Computed values

L12 TiPd3, -1.5% biaxial strain in the (111) plane by OFR2 (remark: doubtful: the average over energy may be far from the value at the Fermi level itself, and can even change the other way) => density of states within about 0.2 eV of the Fermi level 0.466 states/eV per atom
NiZnTe (F-43m) by DFT (PBEsol) => density of states within about 0.2 eV of the Fermi level 0.286 states/eV per atom, mean Fermi velocity 5.532 10⁵ m/s, shear modulus (Hill average) 34.31 GPa, Young's modulus (Hill average) 92.78 GPa, elastic constant C11 144.2 GPa, elastic constant C12 84.83 GPa
CoSn2 (I4/mcm), +1.2% uniaxial strain along [100] by HSE06 hybrid DFT => density of states within about 0.2 eV of the Fermi level 0.317 states/eV per atom, energy relative to the unstrained cell 1.751 meV/atom, uniaxial stress, positive in tension 2.507 GPa
FeCo2Ga (Fm-3m), +2.4% biaxial strain in the (001) plane, other dimensions held by mBEEF => density of states within about 0.2 eV of the Fermi level 0.564 states/eV per atom, mean Fermi velocity 3.651 10⁵ m/s, spin polarisation near the Fermi level -29.14 %, largest spin moment on one atom 2.900 μB, energy relative to the unstrained cell 17.61 meV/atom, mean in-plane stress, positive in tension 8.979 GPa
omega-zirconium (P6/mmm) by PBEsol+SOC => density of states within about 0.2 eV of the Fermi level 1.029 states/eV per atom, mean Fermi velocity 3.176 10⁵ m/s
CaAg2Ga (R-3m) by r2SCAN-L => density of states within about 0.2 eV of the Fermi level 0.386 states/eV per atom, mean Fermi velocity 8.186 10⁵ m/s
HfSeTe (P3m1), +1% biaxial strain in the (0001) plane by rVV10 => density of states within about 0.2 eV of the Fermi level 0.146 states/eV per atom, energy relative to the unstrained cell 1.544 meV/atom, mean in-plane stress, positive in tension 0.924 GPa
WV2TaC4 (Pmm2) by DFT (PBEsol) => density of states within about 0.2 eV of the Fermi level 0.464 states/eV per atom, shear modulus (Hill average) 223.1 GPa, Young's modulus (Hill average) 548.9 GPa, Poisson's ratio (Hill average) 0.230, longitudinal speed of sound in a polycrystal 7.617 km/s, transverse speed of sound in a polycrystal 4.509 km/s
TiV3C2N2 (I4/mmm) by r2SCAN-L => density of states within about 0.2 eV of the Fermi level 0.638 states/eV per atom
BaSr3Zn2 (P4mm) by AM05 => density of states within about 0.2 eV of the Fermi level 0.852 states/eV per atom
RuPt (P4/nmm) by DFT (PBEsol) => density of states within about 0.2 eV of the Fermi level 0.856 states/eV per atom, mean Fermi velocity 5.370 10⁵ m/s, shear modulus (Hill average) 154.2 GPa, Young's modulus (Hill average) 397.4 GPa, elastic constant C11 611.2 GPa, elastic constant C12 121.0 GPa
Sc2Se (I4/mmm), on the lattice of Sc2Te by r2SCAN meta-GGA => density of states within about 0.2 eV of the Fermi level 0.883 states/eV per atom
Hf2TiN3 (I4/mmm) by DFT-LDA => density of states within about 0.2 eV of the Fermi level 0.321 states/eV per atom
Ta2Cr (P4/nmm) by DFT (PBEsol) => density of states within about 0.2 eV of the Fermi level 1.027 states/eV per atom, shear modulus (Hill average) 47.81 GPa, Young's modulus (Hill average) 133.7 GPa, elastic constant C11 305.8 GPa, elastic constant C12 184.7 GPa, elastic constant C13 172.9 GPa
NbMo2C2 (R-3m) by r2SCAN meta-GGA => density of states within about 0.2 eV of the Fermi level 0.496 states/eV per atom
CaScGe2 (Amm2) by MS-B86bl => density of states within about 0.2 eV of the Fermi level 0.559 states/eV per atom, mean Fermi velocity 3.881 10⁵ m/s